First-principles data

At the r²SCAN level, an oxygen divacancy in monoclinic HfO2 in No. 14 (charge state 0, at the O site coordinated by 4 Hf at 2.14–2.25 Å) (remark: the vacancy's electrons may be shared out unevenly) shows a Bader charge of Hf (mean over 2 atoms 1.7 Å from the defect's centre) of 1.85 e, a Bader charge of O (mean over 2 atoms 2.4 Å from the defect's centre) of -1.32 e, a Bader charge of O (mean over 2 atoms 2.8 Å from the defect's centre) of -1.37 e, a Bader charge of Hf (mean over 2 atoms 2.9 Å from the defect's centre) of 2.44 e, a Bader charge of O (mean over 2 atoms 3.0 Å from the defect's centre) of -1.37 e and a Bader charge of Hf (mean over 2 atoms 3.3 Å from the defect's centre) of 2.39 e.